Calculated properties

According to r2SCAN+rVV10, w-ZnO with a 180° domain wall on (31-40) (stepped IDB* (a kink each 3½ cells), propagating through movement of those kinks, under -3% c-plane biaxial strain) has a mean Zn bond length inside a domain of 1.948 Å, a mean bond length of Zn at the wall of 1.943 Å and an avg. Zn bond length, DW migration TS of 1.941 Å.
According to r2SCAN+rVV10, w-ZnSe with a 180° domain wall on (21-30) (stepped IDB* (a kink each 2½ cells), propagating through movement of those kinks, under -3% c-plane biaxial strain) has a mean Zn bond length inside a domain of 2.412 Å, a mean bond length of Zn at the wall of 2.406 Å and an avg. Zn bond length, DW migration TS of 2.401 Å.